Computed values

When SiH₂Cl₂ on NiSi(111) (Ni/Si termination) precovered by N,N′-dimethylacetamidinate at 1.9 per nm² (1.54 nm² cell, Me-amd: N,N'-dimethylacetamidinate) is calculated with r2SCAN+rVV10//rev-vdW-DF2 (remark: the same calculation in rev-vdW-DF2 missed its lab check on clean surfaces; an adsorbed state may be short-lived; the search may have missed a lower arrangement of the layer; the clean surface's cell may differ in width), the weakening of adsorption relative to the clean surface (positive if weaker) is -0.12 eV.